First-principles data

According to PBEsol, SrCaPtAg (C2) has a D(E) averaged from about 0.4 eV below to about 0.4 eV above EF of 0.425 states/eV per atom and a highest Γ-point phonon frequency of the simulation cell of 185.3 1/cm.

At the BLYP level, Li2NaO9 (Imm2, no. 44) shows a D(E) averaged from about 0.4 eV below to about 0.4 eV above EF of 0.310 states/eV per atom.

At the PBEsol level, Nb2TaSi3C6 (P3m1, no. 156) shows a D(E) averaged from about 0.4 eV below to about 0.4 eV above EF of 0.321 states/eV per atom, a G_VRH of 80.44 GPa, a VRH Young's modulus of 213.5 GPa, a single-crystal elastic constant C11 of 361.4 GPa, a single-crystal elastic constant C12 of 111.8 GPa and a single-crystal elastic constant C13 of 123.9 GPa.

According to r2SCAN+SOC, CrFe2ScN (P4/mmm) has a D(E) averaged from about 0.4 eV below to about 0.4 eV above EF of 0.498 states/eV per atom, a maximum local spin moment of 1.903 μ_B and a magnitude of the largest atomic orbital magnetic moment of 0.029 μ_B.